Hf2SnBaO6 (Fm-3m, no. 225) by MS1 -> electron effective mass m* 0.36 m_0
BaIn2O4 (P21/m), -0.8% biaxial strain in the (100) plane by DFT-r2SCAN -> electron effective mass m* 0.34 m_0
NbGaBa2O6 (P4/mmm, no. 123), -0.8% uniaxial strain along [100] by r²SCAN+D3(BJ)-ATM (remark: doubtful) -> electron effective mass m* 0.45 m_0
SrMoO4 (I4/mcm) by DFT-PBEsol -> electron effective mass m* 1.11 m_0
wurtzite MgTe, +3.6% shear strain between [1-100] and [11-20] by DFT-r2SCAN -> electron effective mass m* 0.19 m_0
PtHf2S6 (P-3m1, no. 164) by HSE06+D3(BJ) -> electron effective mass m* 0.53 m_0
Cd4AtI7 (Cm) by DFT-HSE06 (remark: doubtful) -> electron effective mass m* 0.43 m_0
Pb3Ge5Se2Te6 (Cm, no. 8), +1% uniaxial strain along [100] by DFT-PBEsol (remark: doubtful: the gap is so narrow that the bands may be inverted) -> electron effective mass m* 0.22 m_0
CH7N7O4 (Pc, no. 7), at 2 GPa by HSE06+D3(BJ) -> electron effective mass m* 4.59 m_0
Cd2Pb4Se3Te3 (Cm, no. 8), at 1.5 GPa by DFT-PBEsol (remark: doubtful: the gap is so narrow that the bands may be inverted) -> electron effective mass m* 0.19 m_0
C2H2N6O4 (P2_1/c, no. 14), at 2 GPa by rVV10 (remark: doubtful: two programs disagree under rVV10) -> electron effective mass m* 5.75 m_0
CaSrCsO6Br (R3, no. 146) by DFT (LDA) -> electron effective mass m* 0.71 m_0
C5FeO5 (C2/c), at 1.5 GPa by HLE17 -> electron effective mass m* 4.11 m_0
NiAs-type BaO (P6_3/mmc, no. 194), at 16 GPa by GLLB-SC -> electron effective mass m* 0.48 m_0 [measured: BaO (phase not stated) at ambient pressure: electron mass = 0.59 m_e (600 K, Hall mobility)]
CdMgS2 (P3m1, no. 156), +2% biaxial strain in the (10-10) plane by DFT-r2SCAN -> electron effective mass m* 0.22 m_0
ZrPbSi2O7 (C2, no. 5) by HLE16 (remark: doubtful) -> electron effective mass m* 6.31 m_0
ZnAs2Te (R3m), +1% biaxial strain in the (0001) plane by r²SCAN+D3(BJ) (remark: doubtful) -> electron effective mass m* 0.23 m_0
NaCaLuH6 (P-6), +0.8% biaxial strain in the (11-20) plane by PBEsol+D3(BJ) (remark: doubtful) -> electron effective mass m* 1.05 m_0
Zn3Hg2MgTe6 (Pmm2, no. 25), at 1 GPa by DFT-r2SCAN -> electron effective mass m* 0.09 m_0
Zn4MgSe4Te (Imm2, no. 44) by DFT-PBEsol -> electron effective mass m* 0.10 m_0
AuBaSeF (P4/nmm, no. 129) by DFT-r2SCAN -> electron effective mass m* 0.31 m_0
CdRb2CsF5 (Immm, no. 71) by DFT-r2SCAN -> electron effective mass m* 0.50 m_0
C5H13Cl3N2Mn (P2_1, no. 4) by HSE06+D3 (remark: doubtful) -> electron effective mass m* 4.27 m_0
WTiRb2N4 (I-4, no. 82), +2% biaxial strain in the (001) plane, other dimensions held by HISS+SOC -> electron effective mass m* 0.54 m_0
C14H26PdO6 (P-1) by HISS (remark: doubtful) -> electron effective mass m* 3.20 m_0
InSiTe3, 2D sheet, -1.5% biaxial strain in its plane by DFT-HSE06 -> electron effective mass m* 0.34 m_0
Ca2Al2O5 (Ima2), at 2 GPa by DFT-r2SCAN -> electron effective mass m* 0.49 m_0
NaLiV2Se3S (C2/m), +3% biaxial strain in the (001) plane by DFT-PBEsol (remark: doubtful: the gap is so narrow that the bands may be inverted) -> electron effective mass m* 0.82 m_0
Na2SiMoN4 (I-4, no. 82), +1.5% biaxial strain in the (001) plane by DFT-HSE06 -> electron effective mass m* 1.13 m_0
C12H9NOS2 (P21/c) by HISS -> electron effective mass m* 3.40 m_0
orthorhombic AgCNS (Pnnm, no. 58), +1% uniaxial strain along [001] by DFT-r2SCAN -> electron effective mass m* 0.79 m_0
Na2AlH5 (P4/mmm), +1.2% biaxial strain in the (110) plane by r²SCAN+rVV10 -> electron effective mass m* 0.44 m_0